DFT results

Ni4GeSi3 in R3, -1% biaxial strain in the (11-20) plane by RPBE → mean density of states in a window of roughly ±0.2 eV centred on EF 0.373 states/eV per atom, E(ε) − E(0) 1.882 meV per atom, mean in-plane stress (negative in compression) -2.370 GPa